{"compound": "half-Heusler MnPtSn", "space_group": "F-43m", "method": "PBEsol", "density of states within about 0.2 eV of the Fermi level [states/eV per atom]": 0.635, "mean Fermi velocity [10⁵ m/s]": 5.051, "spin polarisation near the Fermi level [%]": -20.78, "shear modulus (Hill average) [GPa]": 29.66, "Young's modulus (Hill average) [GPa]": 82.33, "elastic constant C11 [GPa]": 153.4}
{"compound": "Sn3Ge7Pb2", "space_group": "No. 8", "method": "PET-OMAD-S (machine-learned potential)", "remark": "without LO-TO splitting", "highest zone-center phonon [cm⁻¹]": 237}